First-principles data

1. luzonite Ga0.75Al0.25As in #215, Au on the Ga site (Au_Ga), atomically ordered alloy: r2SCAN (remark: this charge state isn't settled) Bader charge on Au for defect charge state q = 0 -0.23 e
2. cubic ordered Mg0.125Zn0.875Se in #216, interstitial Au (Au_i), atomically ordered alloy: r2SCAN Bader charge on Au for defect charge state q = +1 -0.11 e, Bader charge on Au for defect charge state q = 0 -0.40 e, Bader charge on Au for defect charge state q = -1 -0.70 e